Simulation summary

β-Ga2O3 [C2/m], zinc at the gallium position complexed with indium at the gallium position, charge -1, on the Ga site with 6 O at 1.94 to 2.07 Å, atom: In with 6 O at 2.09 to 2.21 Å, part of the defect by DFT-r2SCAN => In Bader charge q (ground state) 1.97 e
zinc-blende InP [F-43m], C on P's site next to S on P's site, charge 0, atom: In with 1 C at 2.21 Å, 2 P at 2.58 Å and 1 S at 2.75 Å, 2.2 Å from the defect by DFT-r2SCAN => In Bader charge q (ground state) 0.94 e, change in In Bader charge relative to the perfect crystal 0.12 e
adsorbate-free Cu (111) facet, In atom (bonded to 3 Cl, and to 3 Cu of the surface) of intact adsorbed InCl3, adsorbed at a surface density of 1.14 × 10¹⁴ per cm² by r²SCAN on r²SCAN+rVV10 geometries (remark: at best metastable, as a reacted form is lower) => ground-state q_Bader(In) 1.17 e, Bader charge on core-ionised In, counting the hole's positive charge 1.28 e, adsorbate's uptake of Bader electrons in response to core ionisation (overstates the charge transfer) 0.89
MoP [P-6m2], In on Mo's site by DFT-r2SCAN => net Bader charge of indium 0.98 e, magnetic moment on the In atom 0 Bohr magnetons, defect relaxation volume 10.2 Å³, shortest In-P interatomic distance 2.60 angstrom, shortest In-Mo interatomic distance 3.19 angstrom